Task: estimate the RPBE//rev-vdW-DF2 result for NH₂NH adsorbed on the (211) surface of iridium precovered with 1.6 hfac per nm² (1.82 nm² cell, hfac: hexafluoroacetylacetonate) (remark: the same calculation in rev-vdW-DF2 missed its lab check on clean surfaces).
Answer: reaction energy of formation from gaseous NH₃ and gaseous H₂ 0.64 eV